DFT results

compound  symmetry  functional  result
AgAu2Zn  P4/mmm  r2SCAN  11 component of the elastic stiffness tensor in Voigt notation 145 GPa; 12 component of the elastic stiffness tensor in Voigt notation 116 GPa; 13 component of the elastic stiffness tensor in Voigt notation 126 GPa; 33 component of the elastic stiffness tensor in Voigt notation 139 GPa; 44 component of the elastic stiffness tensor in Voigt notation 49.2 GPa; 66 component of the elastic stiffness tensor in Voigt notation 30.4 GPa
Zr2Rh3Sn2  No. 160  r2SCAN  11 component of the elastic stiffness tensor in Voigt notation 240 GPa; 12 component of the elastic stiffness tensor in Voigt notation 139 GPa; 13 component of the elastic stiffness tensor in Voigt notation 114 GPa; 33 component of the elastic stiffness tensor in Voigt notation 245 GPa; 44 component of the elastic stiffness tensor in Voigt notation 53.8 GPa; 14 component of the elastic stiffness tensor in Voigt notation -18.4 GPa